DFT results

compound  case  functional  remark  result
Ga-doped Al Σ5 (310)[001] symmetric tilt grain boundary (fcc)  substituting for Al 1.8 Å from the boundary plane, one solute atom per 1.01 nm²  DFT-r2SCAN  this method missed its lab check  segregation energy from a substitutional site in bulk Al (negative if bound) -0.17 eV
self-trapped holes (a peroxide at charge +2) in amorphous In-Ga-Zn oxide (In:Ga:Zn = 2:1:2)  on atoms within a few Å of an O site at the top of the valence band, originally bonded to Zn at 1.91 Å, Zn at 1.95 Å, In at 2.04 Å, Zn at 2.22 Å  DD-PBE0  a learned potential made the glass; not checked against measurements, and a related check on crystals missed; a single hole may be bound too weakly; one site in one model  transition level below conduction band (+2/+1) 1.66 eV; transition level above valence band (+2/+1) 1.56 eV
surface reaction SiH3Cl(a) → SiH2Cl(a) + H(a) on the Si termination of TaSi2(10-12) in the presence of 11.8 preadsorbed Si atoms per nm²  1.53 nm² cell  harmonic transition-state theory on r²SCAN+rVV10//rev-vdW-DF2  the same calculation in rev-vdW-DF2 missed its lab check on clean surfaces' barriers  log10 of the forward rate constant in s⁻¹ (200 °C) 7.3; log10 of the forward rate constant in s⁻¹ (300 °C) 8.1; log10 of the forward rate constant in s⁻¹ (400 °C) 8.7; log10 of the backward rate constant in s⁻¹ (300 °C, per site at unit coverages) -2.8; log10 of the reaction probability per collision from the gas (300 °C) -3.7
amorphous phase of In-Ga-Zn-O with 2:3:1 cation stoichiometry  In atom (bonded to 5 O; 3.95 Å from the defect) at an O vacancy holding one H (charge +1; as H on metal; the missing O was bonded to 1 In and 2 Ga; nearest metals Ga at 1.8 Å, In at 2.2 Å, Ga at 2.5 Å, Ga at 3.4 Å and Ga at 3.8 Å)  LAK on r²SCAN geometries  such values missed their lab check, which had only other elements; a learned potential made the glass  quadrupole coupling C_Q of ¹¹⁵In -305 MHz